Within r2SCAN, Au6GaSn2 (C2/m, no. 12) is found to have a field gradient Vzz (Ga) of 12.5 ×10²¹ V/m², a field gradient's asymmetry (Ga) of 0.07, a quadrupole coupling size (Ga) of 51.6 MHz, a highest NQR line (Ga) of 25.8 MHz, a field gradient Vzz (Sn) of -7.55 ×10²¹ V/m² and a field gradient's asymmetry (Sn) of 0.33.